Within r2SCAN, a slab model of the (110) surface of SnAs (tin monoarsenide) (about 12 Å thick) is found to have a density of states within about 0.2 eV of the Fermi energy of 0.386 states/eV per atom. A slab model of the (110) surface of AlCo₂Ru (about 8 Å thick) was studied in PBEsol, where its density of states within about 0.2 eV of the Fermi energy equals 0.834 states/eV per atom, its degree of spin polarisation around EF equals -12.90 % and its max. atomic spin moment ms equals 1.458 Bohr magnetons. a (100)-oriented Ag₈Al surface (I4/mmm, tetragonal) (17.1 Å film) was studied in PBEsol (remark: doubtful), where its density of states within about 0.2 eV of the Fermi energy equals 0.266 states/eV per atom. Within r2SCAN+SOC, BaSi2 (P6/mmm) is found to have a density of states within about 0.2 eV of the Fermi energy of 0.583 states/eV per atom and a Fermi velocity averaged over the Fermi surface of 5.855 10⁵ m/s.